DFT-r2SCAN gives Cu2ZnSiTe2S2 (C2) a D_calc of 5.12 g/cc, an energy relative to competing phases of 54 meV per atom and an atomization energy per atom of 3.46 eV/atom. r2SCAN+rVV10 gives ordered GeSe0.75S0.25 (R3m) a D_calc of 5.18 g/cc, an energy relative to competing phases of 68 meV per atom and an atomization energy per atom of 3.62 eV/atom. r2SCAN+D4 gives TaBS (R3m) a D_calc of 8.59 g/cc, an energy relative to competing phases of 888 meV per atom and a density of states at the Fermi energy of 0.43 per eV per atom. DFT-PBEsol gives CaLaWO4F3 (Cc) a D_calc of 5.97 g/cc and an energy relative to competing phases of 89 meV per atom. DFT-r2SCAN predicts that Ta2Fe3Co (P63/mmc) has a D_calc of 12.20 g/cc, an energy relative to competing phases of 44 meV per atom, an atomization energy per atom of 5.87 eV/atom and a density of states at the Fermi energy of 1.00 per eV per atom. r2SCAN+rVV10 gives HgSnS (P21/m) a D_calc of 7.08 g/cc, an energy relative to competing phases of 91 meV per atom, an atomization energy per atom of 2.66 eV/atom and a density of states at the Fermi energy of 0.03 per eV per atom. DFT-r2SCAN predicts that CoNi2H4 (P4/mmm) has a D_calc of 6.59 g/cc, an atomization energy per atom of 3.27 eV/atom and a density of states at the Fermi energy of 0.377 per eV per atom. DFT-r2SCAN predicts that SiP (P42/m) has a D_calc of 2.01 g/cc, an energy relative to competing phases of 26 meV per atom and an atomization energy per atom of 4.19 eV/atom. When SiP (Cmc21) is measured, the density is 2.4 g/cm³ (powder). DFT-r2SCAN gives HfTaCo4 (F-43m) a D_calc of 12.48 g/cc, an energy relative to competing phases of 78 meV per atom, an atomization energy per atom of 5.69 eV/atom and a density of states at the Fermi energy of 0.80 per eV per atom. optB86b-vdW gives β-SO3 (P21/c) a D_calc of 2.50 g/cc and an energy relative to competing phases of -148 meV per atom. When it is measured, the density is 2.42 g/cm³ (asbestos-like form). r2SCAN+rVV10 gives B2AsP (R3m) a D_calc of 4.20 g/cc, an energy relative to competing phases of 25 meV per atom and an atomization energy per atom of 5.09 eV/atom. DFT-r2SCAN gives YAg6Zn6 (Immm) a D_calc of 8.69 g/cc, an energy relative to competing phases of 5 meV per atom, an atomization energy per atom of 2.49 eV/atom and a density of states at the Fermi energy of 0.35 per eV per atom.